Simulation summary

Compound; Space group; Case; Theory; Remark; Surface energy [J/m^2]
Hg3ZnSe4; I-42m; (110) surface; r2SCAN meta-GGA; -; 0.2
(301)-oriented Ir4Co5 surface; I4/mmm, No. 139; -; r2SCAN meta-GGA; -; 2.1
(10-11)-oriented CoCa4O6 surface; R-3c, No. 167; -; r2SCAN+rVV10; -; 1.5
(10-10)-oriented SnCo surface; P6/mmm, No. 191; no spin; RPBE; -; 1.1
(01-11)-oriented Nb6Mg3O11 surface; P-3m1, No. 164; -; DFT (PBEsol); may be polar; 1.6
(110)-oriented Al2InN3 surface; Cmc21, No. 36; -; r2SCAN meta-GGA; -; 1.9
(103)-oriented Ga4Ti2Zr surface; I4/mmm, No. 139; -; r2SCAN meta-GGA; -; 1.7
(10-1)-oriented Hg4Cs3 surface; C2/m, No. 12; -; r2SCAN+rVV10; -; 0.2
Hf3Ge2; P4/mbm; (211) surface; DFT (PBEsol); -; 2.0
(110)-oriented Al3Ni2La surface; Cmcm, No. 63; no spin; r2SCAN meta-GGA; -; 1.5
(42-1)-oriented Mo3GdBaKO12 surface; C2, No. 5; -; r2SCAN meta-GGA; -; 0.6
(21-30)-oriented InLu2 surface; P63/mmc, No. 194; -; r2SCAN meta-GGA; -; 1.1